First-principles data

| formula | symmetry | method | result |
|---|---|---|---|
| Li6CuB4O10 | P-1, no. 2 | DFT (r2SCAN) | B–O nearest-neighbor distance 1.34 Å; Li–O nearest-neighbor distance 1.87 Å; Cu–O nearest-neighbor distance 1.90 Å |
| TaVRh$_6$ | No. 123 | DFT (r2SCAN) | distance between nearest rhodium atoms 2.66 Å; V–Rh nearest-neighbor distance 2.68 Å; Ta–Rh nearest-neighbor distance 2.70 Å |
| MgFeIr$_2$ | No. 123 | DFT (r2SCAN) | Fe–Ir nearest-neighbor distance 2.58 Å; Mg–Ir nearest-neighbor distance 2.69 Å |
| Ca$_2$YMg$_6$ | No. 191 | DFT (r2SCAN) | distance between nearest magnesium atoms 3.01 Å; Y–Mg nearest-neighbor distance 3.48 Å; distance between nearest calcium atoms 3.49 Å |
| LaRuPtGe$_2$ | No. 129 | DFT (r2SCAN) | Ru–Ge nearest-neighbor distance 2.47 Å; Pt–Ge nearest-neighbor distance 2.52 Å; La–Ru nearest-neighbor distance 3.28 Å |
| ScTi$_4$Se$_8$ | No. 5 | DFT (r2SCAN) | Ti–Se nearest-neighbor distance 2.52 Å; Sc–Se nearest-neighbor distance 2.64 Å |
| Mn$_3$FeS$_4$ | No. 215 | DFT (r2SCAN) | Fe–S nearest-neighbor distance 2.33 Å; Mn–S nearest-neighbor distance 2.40 Å |
| Ba$_3$Pd$_2$Sb$_3$ | No. 63 | r2SCAN+rVV10 | Pd–Sb nearest-neighbor distance 2.70 Å; Ba–Pd nearest-neighbor distance 3.35 Å; Ba–Sb nearest-neighbor distance 3.42 Å |
| Ca$_{12}$Ag$_6$Sn | No. 204 | DFT (r2SCAN) | distance between nearest silver atoms 2.72 Å; Ca–Ag nearest-neighbor distance 2.95 Å; Ca–Sn nearest-neighbor distance 3.60 Å |
| LaNbGe | No. 129 | DFT (r2SCAN) | Nb–Ge nearest-neighbor distance 2.76 Å; La–Ge nearest-neighbor distance 3.11 Å |
| Rb3SmBi2Te6 | C2/m | r2SCAN+rVV10 | Bi–Te nearest-neighbor distance 3.16 Å; Sm–Te nearest-neighbor distance 3.16 Å; Rb–Te nearest-neighbor distance 3.63 Å |
| ZrO(SeO$_4$) | No. 15 | DFT (r2SCAN) | Se–O nearest-neighbor distance 1.63 Å; Zr–O nearest-neighbor distance 1.98 Å |